[HSEsol] NiCo2, (001) thin film, ≈10-Å-thick layer, film plane {100} in the underlying cubic frame: density of states within about 0.2 eV of the Fermi level = 0.350 states/eV per atom, largest spin moment on one atom = 2.132 μB
[hybrid DFT (HSE06)] InAg2Mg2, (100) thin film, ca. 8 Å thick, in the ordered crystal's own setting, outermost Ag sites occupied by Cu (remark: doubtful): density of states within about 0.2 eV of the Fermi level = 0.327 states/eV per atom
[DFT (PBEsol)] L12 Rh3Sc, (111) slab, slab thickness = 6.7 Å: density of states within about 0.2 eV of the Fermi level = 1.273 states/eV per atom
[MVS] Ir3Zn (space group P-6m2): density of states within about 0.2 eV of the Fermi level = 0.827 states/eV per atom, mean Fermi velocity = 4.112 10⁵ m/s
[DFT (PBEsol)] GaNi2Hf2 (space group P4/mbm, no. 127), (101) slab, slab thickness = 11.8 Å: density of states within about 0.2 eV of the Fermi level = 0.708 states/eV per atom
[DFT (PBEsol)] Ga2Mg (space group I4/mmm, no. 139), (110) slab, slab thickness = 8.6 Å: density of states within about 0.2 eV of the Fermi level = 0.390 states/eV per atom
[hybrid DFT (HSE06)] NiSe, (110) film, about 9 Å thick: density of states within about 0.2 eV of the Fermi level = 0.566 states/eV per atom
[optB88-vdW] MnCuBaSe3 (space group Cmcm, no. 63), (110) slab, slab thickness = 11.4 Å: density of states within about 0.2 eV of the Fermi level = 0.362 states/eV per atom, spin polarisation near the Fermi level = 91.97 %, largest spin moment on one atom = 4.110 μB
[DFT (PBEsol)] In8Mg, (001) thin film, thickness of about 10 Å, with substitution of the outermost In by Ga (remark: doubtful): density of states within about 0.2 eV of the Fermi level = 0.290 states/eV per atom
[MS1] LaRhP (space group P63/mmc), (11-20) surface, 8.2 Å film: density of states within about 0.2 eV of the Fermi level = 0.843 states/eV per atom
[hybrid DFT (HSE06)] ZnCa (space group R-3m, no. 166), (11-20) slab, slab thickness = 4.3 Å: density of states within about 0.2 eV of the Fermi level = 0.707 states/eV per atom
[DFT (r2SCAN)] Mo2WGe6 (space group Immm, no. 71), (010) slab, slab thickness = 12.3 Å: density of states within about 0.2 eV of the Fermi level = 0.535 states/eV per atom
[hybrid DFT (HSE06)] Ni2NdP2 (space group I4/mmm, no. 139): density of states within about 0.2 eV of the Fermi level = 0.227 states/eV per atom, spin polarisation near the Fermi level = -3.58 %, largest spin moment on one atom = 3.006 μB
[DFT (PBEsol)] Ni2Co5Mn3 (space group P4/mmm, no. 123), (110) slab, slab thickness = 5.2 Å (remark: not the ground state): density of states within about 0.2 eV of the Fermi level = 1.203 states/eV per atom, spin polarisation near the Fermi level = -47.78 %, largest spin moment on one atom = 3.806 μB
[DFT (LDA)] Au4RhY5 (space group P4/mmm, no. 123): density of states within about 0.2 eV of the Fermi level = 0.642 states/eV per atom
[DFT (LDA)] Au2AgAl (space group P4/mmm), (110) surface, 8.7 Å film (remark: doubtful): density of states within about 0.2 eV of the Fermi level = 0.337 states/eV per atom
[r2SCAN+SOC] BaSbAs (space group P3m1), (11-20) surface, 14.4 Å film: density of states within about 0.2 eV of the Fermi level = 0.430 states/eV per atom
[hybrid DFT (HSE06)] PtMg2SrSi (space group I4mm, no. 107), (100) slab, slab thickness = 8.8 Å: density of states within about 0.2 eV of the Fermi level = 0.307 states/eV per atom
[DFT (r2SCAN)] GaMgSrGe2 (space group I-4m2, no. 119), (100) slab, slab thickness = 4.3 Å: density of states within about 0.2 eV of the Fermi level = 0.814 states/eV per atom
[hybrid DFT (HSE06)] AlTaB (space group Cmcm, no. 63), (100) slab, slab thickness = 4.9 Å: density of states within about 0.2 eV of the Fermi level = 0.506 states/eV per atom
[TM] Al2Zn2Mg (space group I4/mmm, no. 139), (100) slab, slab thickness = 11.6 Å (remark: doubtful): density of states within about 0.2 eV of the Fermi level = 0.412 states/eV per atom
[mBEEF] Pt3S4Te2 (space group C2/m), (010) surface, 11.3 Å film: density of states within about 0.2 eV of the Fermi level = 0.378 states/eV per atom
[DFT (r2SCAN)] Cu2Ag7 (space group P-3m1, no. 164): density of states within about 0.2 eV of the Fermi level = 0.265 states/eV per atom
[hybrid DFT (HSE06)] LaY2ScIn4 (space group R-3m): density of states within about 0.2 eV of the Fermi level = 0.484 states/eV per atom